First-principles data

| compound | symmetry | experimental value | theory | computed band gap [eV] |
|---|---|---|---|---|
| AlScN₂ | R3̄m, no. 166 | - | r²SCAN+rVV10 | 1.15 |
| CaSiN₂ (calcium silicon nitride) | P3₁21, no. 152 | CaSiN2 (orthorhombic, Pbca): optical gap 4.16 eV (approximate value, diffuse reflection spectrum) | r²SCANh | 4.75 |
| Cr₂CaSrP₂ | P4mm, no. 99 | - | r2SCAN | 0.00 |
| LuAgF4 | I4/mcm | - | HSE06 | 4.20 |
| ULi₃N₃ | Pm3̄m, no. 221 | - | PBE | 0.08 |
| CaCO₃ (calcium carbonate) | P321, no. 150 | - | PBE | 5.00 |
| skutterudite Fe₄CaP₁₂ | - | - | r2SCAN | 0.00 |
| K2C2O5 | C2 | - | HSE06 | 6.84 |